DFT results

crystal	space group	system	method	result
Au3S3TeV	R3m, rhombohedral	-	PBEsol	elastic stiffness constant C13 28.30 GPa; elastic stiffness constant C33 48.23 GPa; elastic stiffness constant C44 21.14 GPa; ν_VRH 0.295; longitudinal sound velocity v_l (polycrystalline) 2.947 km s⁻¹; polycrystalline transverse sound velocity 1.588 km s⁻¹
NiPt2Si3Zr3	P3m1, trigonal	keeping the Ti3Pt2NiSi3 lattice	r²SCAN	elastic stiffness constant C13 201.5 GPa; elastic stiffness constant C33 403.8 GPa; elastic stiffness constant C44 93.39 GPa; ν_VRH 0.344; longitudinal sound velocity v_l (polycrystalline) 6.478 km s⁻¹; polycrystalline transverse sound velocity 3.156 km s⁻¹
Ni5Pd	P-62m, hexagonal	keeping the MnNi5 lattice	PBEsol	elastic stiffness constant C13 197.7 GPa; elastic stiffness constant C33 448.0 GPa; elastic stiffness constant C44 70.71 GPa; maximum spin magnetic moment on a single atom 0.689 μB; ν_VRH 0.355; longitudinal sound velocity v_l (polycrystalline) 6.199 km s⁻¹
Co3Sn4	R-3m, rhombohedral	-	PBEsol	elastic stiffness constant C13 101.5 GPa; elastic stiffness constant C33 170.2 GPa; elastic stiffness constant C44 48.05 GPa; maximum spin magnetic moment on a single atom 0.834 μB; ν_VRH 0.361; longitudinal sound velocity v_l (polycrystalline) 4.343 km s⁻¹